Calculated properties

Formula & Functional & Remark & Result \\
\hline
Cu$_3$TaSe$_4$(110) on BP(110) & r2SCAN+rVV10 & - & work of separation 0.77 J/m^2; interface dipole 0.78 eV \\
AlPO$_4$(10$\bar{1}$2) (berlinite structure) covered by Pd(111) & r2SCAN+rVV10 & this method failed a lab check: a work of adhesion's change between two substrates & work of separation 0.75 J/m^2; metal–substrate work of adhesion W$_a$ (not exceeding 2σ_metal) 0.75 J/m^2; contact angle 127 ° \\
SiO$_2$(001) (α-cristobalite structure) covered by Zn(0001) & r2SCAN+rVV10 & this method failed a lab check: a work of adhesion's change between two substrates & work of separation 0.18 J/m^2; metal–substrate work of adhesion W$_a$ (not exceeding 2σ_metal) 0.18 J/m^2; contact angle 138 ° \\
Cmcm ZrSi2(010) on P2/c ScTaO4(110) & r2SCAN+rVV10 & this method failed a lab check: work of separation & work of separation 1.27 J/m^2 \\